According to r²SCAN, tetragonal Ba1 Ga5 Sc4 [P4/mmm, tetragonal] (remark: doubtful) has an electronic density of states near the Fermi level (within about 0.2 eV) of 0.504 states/eV per atom.
According to r²SCAN, TaCo4Al5 [P4/mmm] has an electronic density of states near the Fermi level (within about 0.2 eV) of 0.398 states/eV per atom.
At the r²SCAN level, La4Zn2Mg [R-3m] shows an electronic density of states near the Fermi level (within about 0.2 eV) of 1.077 states/eV per atom.
At the GGA-PBEsol level, tetragonal Al4 Co3 [I4/mmm, tetragonal] shows an electronic density of states near the Fermi level (within about 0.2 eV) of 0.667 states/eV per atom, an electron spin polarization in an energy window around EF of -32.60 %, a maximum atom-resolved spin moment of 0.952 μB, a magnetocrystalline anisotropy energy (MAE, easy axis positive) of -0.063 meV/atom, a magnetocrystalline anisotropy constant K (K > 0 for an easy axis) of -0.820 MJ/m³ and an orbital part of the moment on the most strongly magnetic element of 0.039 μB.
At the TM level, tetragonal Cu1 Pd5 [P4/mmm, tetragonal] shows an electronic density of states near the Fermi level (within about 0.2 eV) of 1.750 states/eV per atom.
According to TPSS, tetragonal Pd5 Zr3 [P4/mmm, tetragonal] has an electronic density of states near the Fermi level (within about 0.2 eV) of 0.562 states/eV per atom.
According to r²SCAN, tetragonal Al5 Co1 Ti2 [P4/mmm, tetragonal] (at a pressure of 1.5 GPa) has an electronic density of states near the Fermi level (within about 0.2 eV) of 0.457 states/eV per atom, an electron spin polarization in an energy window around EF of -29.94 % and a maximum atom-resolved spin moment of 1.416 μB.
At the AM05 level, hexagonal C1 Si1 Zr2 [P6_3/mmc, hexagonal] (+1% (0001) biaxial strain) shows an electronic density of states near the Fermi level (within about 0.2 eV) of 0.375 states/eV per atom.
At the DFT-LDA level, tetragonal Ag1 Au2 Sb1 [P4/mmm, tetragonal] (remark: doubtful) shows an electronic density of states near the Fermi level (within about 0.2 eV) of 0.386 states/eV per atom.
At the rev-vdW-DF2 level, monoclinic Re1 S1 Se5 W2 [Cm, monoclinic] (+3% (001) biaxial strain) shows an electronic density of states near the Fermi level (within about 0.2 eV) of 0.532 states/eV per atom, a strain energy of 17.66 meV/atom and an avg. in-plane stress (+ = tension) of 4.489 GPa.
At the rMS-RPBEl level, AuIn [Pnma] (+3.6% uniaxial strain along [100], other dimensions held) shows an electronic density of states near the Fermi level (within about 0.2 eV) of 0.313 states/eV per atom.
According to MGGAC, rhombohedral Ga2 Se1 Y2 [R-3m, rhombohedral] (+3% (0001) biaxial strain) has an electronic density of states near the Fermi level (within about 0.2 eV) of 0.216 states/eV per atom.
At the GGA-PBEsol level, tetragonal Pb1 Se3 Sn1 Zn1 [I4mm, tetragonal] (at a pressure of 3 GPa) (remark: doubtful: the average over energy may be far from the value at the Fermi level itself, and can even change the other way) shows an electronic density of states near the Fermi level (within about 0.2 eV) of 0.147 states/eV per atom.
According to DFT-LDA, tetragonal Pt4 Te1 [P-42_1c, tetragonal] (at the lattice parameters of Pt4Se) (remark: doubtful: the average over energy may be far from the value at the Fermi level itself, and can even change the other way) has an electronic density of states near the Fermi level (within about 0.2 eV) of 0.398 states/eV per atom.
According to GGA-PBEsol, tetragonal Al4 Co1 Ni2 Zr1 [P4/mmm, tetragonal] (at the lattice parameters of TiCoNi2Al4) has an electronic density of states near the Fermi level (within about 0.2 eV) of 0.481 states/eV per atom.
According to HSE, orthorhombic Co4 Ge1 Si3 V2 [Amm2, orthorhombic] has an electronic density of states near the Fermi level (within about 0.2 eV) of 0.168 states/eV per atom, an electron spin polarization in an energy window around EF of -78.32 % and a maximum atom-resolved spin moment of 2.331 μB.
At the HSE level, orthorhombic Fe1 Mn1 Zn4 [Immm, orthorhombic] shows an electronic density of states near the Fermi level (within about 0.2 eV) of 0.223 states/eV per atom, an electron spin polarization in an energy window around EF of -28.43 % and a maximum atom-resolved spin moment of 4.028 μB.
According to r²SCAN, PbGe4 [R-3m] has an electronic density of states near the Fermi level (within about 0.2 eV) of 0.292 states/eV per atom.
According to r²SCAN+rVV10, trigonal Si1 Sn1 Te3 [P-31m, trigonal] (+1.5% biaxial strain parallel to (0001), zero out-of-plane strain) has an electronic density of states near the Fermi level (within about 0.2 eV) of 0.411 states/eV per atom, a strain energy of 3.644 meV/atom and an avg. in-plane stress (+ = tension) of 1.222 GPa.
At the AM05 level, tetragonal Sc2 Zn1 [I4/mmm, tetragonal] (at the lattice parameters of Sc2Ag) shows an electronic density of states near the Fermi level (within about 0.2 eV) of 1.423 states/eV per atom and a Fermi velocity averaged over the Fermi surface of 1.913 10⁵ m/s.
At the AM05 level, Ba2LaCoO6 [Fm-3m] shows an electronic density of states near the Fermi level (within about 0.2 eV) of 0.533 states/eV per atom, an electron spin polarization in an energy window around EF of -99.19 % and a maximum atom-resolved spin moment of 1.350 μB.
At the PBEsol+SOC level, cubic Fe2 Hf1 [Fd-3m, cubic] (at the lattice parameters of HfMo2) shows an electronic density of states near the Fermi level (within about 0.2 eV) of 0.597 states/eV per atom, a maximum atom-resolved spin moment of 2.356 μB and a largest orbital moment magnitude on any atom of 0.061 μB.
According to PBEsol+SOC, trigonal Cl6 Cu1 Ni1 Rb2 [P-3m1, trigonal] (+2% (0001) biaxial strain) (remark: doubtful: the average over energy may be far from the value at the Fermi level itself, and can even change the other way) has an electronic density of states near the Fermi level (within about 0.2 eV) of 0.549 states/eV per atom.
According to DFT-LDA, ReNi4 [I4/m] has an electronic density of states near the Fermi level (within about 0.2 eV) of 0.670 states/eV per atom.
According to DFT-LDA, orthorhombic C1 Co1 Cr1 Fe1 Y1 [Pmmm, orthorhombic] (-1.5% (001) biaxial strain) has an electronic density of states near the Fermi level (within about 0.2 eV) of 0.918 states/eV per atom, an electron spin polarization in an energy window around EF of -8.99 %, a maximum atom-resolved spin moment of 0.984 μB, a strain energy of 6.938 meV/atom and an avg. in-plane stress (+ = tension) of -6.854 GPa.
According to optB88-vdW, monoclinic Nb2 Pd1 S6 [C2/m, monoclinic] (at a pressure of 1.5 GPa) has an electronic density of states near the Fermi level (within about 0.2 eV) of 0.170 states/eV per atom.
According to rev-vdW-DF2, Sn3S2SeTe3 [R3] has an electronic density of states near the Fermi level (within about 0.2 eV) of 0.422 states/eV per atom.
According to r²SCAN, hexagonal Ga1 Ni1 O3 [P6_3/mmc, hexagonal] (at the lattice parameters of MnGaO3) has an electronic density of states near the Fermi level (within about 0.2 eV) of 0.264 states/eV per atom, an electron spin polarization in an energy window around EF of 100 % and a maximum atom-resolved spin moment of 1.073 μB.
At the GGA-PBEsol level, monoclinic B1 C1 Si2 Ti6 [C2/m, monoclinic] (+2% (001) biaxial strain) shows an electronic density of states near the Fermi level (within about 0.2 eV) of 0.686 states/eV per atom, a strain energy of 10.10 meV/atom and an avg. in-plane stress (+ = tension) of 5.746 GPa.
At the BEEF-vdW level, Co3Ni2 [P4/mmm] shows an electronic density of states near the Fermi level (within about 0.2 eV) of 1.163 states/eV per atom, an electron spin polarization in an energy window around EF of -74.29 % and a maximum atom-resolved spin moment of 1.742 μB.
According to GGA-PBEsol, tetragonal Ag3 Co3 Sn2 [P-4m2, tetragonal] has an electronic density of states near the Fermi level (within about 0.2 eV) of 0.678 states/eV per atom, an electron spin polarization in an energy window around EF of -27.02 % and a maximum atom-resolved spin moment of 0.940 μB.
At the SG4 level, trigonal Au2 Bi1 In5 Ni2 [P3m1, trigonal] (remark: doubtful) shows an electronic density of states near the Fermi level (within about 0.2 eV) of 0.489 states/eV per atom.